Simulation summary

Ga1 In1 Na2 Te4 in I-42m was studied in DFT-LDA (remark: without LO-TO splitting), where its highest zone-center phonon frequency equals 223 cm⁻¹.
Within r2SCAN+D3(BJ), Se1 Te1 W1 in C2/m (under biaxial strain of -3% in the (100) plane) is found to have a lowest optical phonon at the zone centre (negative if imaginary) of 102.5 cm⁻¹.
Within HISS, Pt2 S4 Se4 Ti1 Zr1 in C2/m (same cell size and shape as Hf2ZrTiS4Se4) is found to have a calculated band gap of 1.29 eV.
Bi1 Br1 Ca4 Te2 in I4/mmm was studied in SOGGA11, where its volume equals 33.9 Å³ per atom.
Within BLYP, Rh1 Ti2 Zn1 in Fm-3m is found to have a density of states within about 0.2 eV of the Fermi level of 1.153 states/eV per atom and a mean Fermi velocity of 2.321 10⁵ m/s.
Within HSE, Ga1 N4 Sc3 in C2/m is found to have a formation energy of -1.55 eV per atom.
Within PET-OMat-S (machine-learned potential), Ge3 W2 in I4/mmm (remark: without LO-TO splitting) is found to have a highest zone-center phonon frequency of 211 cm⁻¹.
Ge1 Hf2 Sb2 Si1 in P-4m2 was studied in HSE, where its density of states within about 0.2 eV of the Fermi level equals 0.275 states/eV per atom.
Ge1 Ni2 O4 in Fd-3m (pressurized to 4 GPa) was studied in HSE, where its calculated band gap equals 3.87 eV.
Within GGA-PBEsol, Ba1 La2 O4 in Fd-3m is found to have a formation energy of -3.21 eV per atom.
Mo1 Nb1 S3 Se1 in P3m1 was studied in GGA-PBEsol, where its density of states within about 0.2 eV of the Fermi level equals 0.503 states/eV per atom.
Within GGA-PBEsol, Ag2 As1 Bi1 O6 in C2 is found to have a shear modulus (Hill average) of 22.48 GPa, a Young's modulus (Hill average) of 62.52 GPa, a highest zone-centre vibration of the computed cell of 607.1 cm⁻¹, a Poisson's ratio (Hill average) of 0.391, a longitudinal speed of sound in a polycrystal of 4.146 km/s and a transverse speed of sound in a polycrystal of 1.757 km/s.
Within rev-vdW-DF2, F6 Hf1 Sr1 in R-3m is found to have an energy relative to the Fm-3m structure of -1.14 meV/atom.
I2 O2 Pb2 Sr1 in C2/m (under biaxial strain of +1% in the (001) plane) was studied in r2SCAN+rVV10, where its longest distance from I to its first shell of neighbours equals 3.244 Å and its strain normal to the (001) plane equals -0.926 %.
Within GGA-PBEsol, Al4 B1 N5 in R3m (remark: without LO-TO splitting) is found to have a highest zone-center phonon frequency of 1103 cm⁻¹.
Within GGA-PBEsol, C1 Ta1 Ti1 in Pmmn is found to have a longitudinal speed of sound in a polycrystal of 5.534 km/s, a transverse speed of sound in a polycrystal of 2.737 km/s and an elastic Debye temperature of 387.6 K.
Within MS0, Li5 P1 S1 in P4/mmm is found to have a formation energy of -1.05 eV per atom.
Within MEAM (force field), Co1 Fe2 in I4/mmm (pressurized to 12 GPa) is found to have a volume of 11.1 Å³ per atom.
In1 Pd3 in Pm-3m was studied in sX-LDA, where its density of states within about 0.2 eV of the Fermi level equals 0.250 states/eV per atom and its mean Fermi velocity equals 9.700 10⁵ m/s.
Within DFT-LDA, Ni1 Sc2 Zn1 in P4/mmm (remark: doubtful) is found to have a mean Fermi velocity of 4.099 10⁵ m/s.
Within r²SCAN, Hg4 S1 Te3 in Amm2 is found to have a density of 7.649 g/cm³, a lattice constant a of 4.540 Å, a lattice constant b of 9.101 Å and a mean distance from the Hg site to its 4 nearest neighbours of 2.782 Å.
Within rMS-RPBEl, MgZnO2 in P4/nmm (+3% uniaxial strain along [100]) is found to have an energy relative to the unstrained cell of 6.571 meV/atom and a uniaxial stress, positive in tension of 6.908 GPa.
Within PBEsol+D3(BJ), Ag1 H1 S1 in Aem2 (remark: doubtful: it relaxed to a cell whose proportions differ from the given one's by over 8%) is found to have a lowest optical phonon at the zone centre (negative if imaginary) of 46.41 cm⁻¹.
Within r²SCAN, MnPd2PtO6 in Cmmm (+1.5% biaxial strain in the (001) plane) is found to have a lowest optical phonon at the zone centre (negative if imaginary) of 112.2 cm⁻¹.